monolayer CuSbP₂Se₆ with a CuInP₂S₆-type structure, nonpolar reference, at the polar phase's lattice / DFT (PBEsol) (remark: not checked against measurements) / energy relative to the polar form: 41.01 meV per 10-atom cell
monolayer CuSbP₂S₆ with a CuInP₂S₆-type structure, paraelectric phase, fully relaxed / r2SCAN+rVV10 (remark: not checked against measurements) / energy relative to the polar form: 241.58 meV per 10-atom cell
a CuInP2S6-type monolayer of CuYP2Se6, in a form with no polar shift, on the polar form's lattice / DFT (PBEsol) (remark: not checked against measurements) / energy relative to the polar form: 36.34 meV per 10-atom cell